Simulation summary

| Formula | System | Method | Remark | Isotropic ¹³C hyperfine coupling a [MHz] | Axial ¹³C hyperfine coupling b (A∥ = a + 2b) [MHz] | Net spin on the atom (in its Voronoi cell) [electrons] |
|---|---|---|---|---|---|---|
| 4H-SiC | P(Si)-O(i) associate, 4H polytype, charge 0, spin 1/2, on the hexagonal site of Si, about Cs symmetry, nucleus: C with 4 Si at 1.88 to 1.90 Å, 3.52 Å from the atom with the most spin, mean of 2 alike | DD-PBE0 on HSE06 geometries | this charge is never the stable one | 20.9 | 0.27 | 0.005 |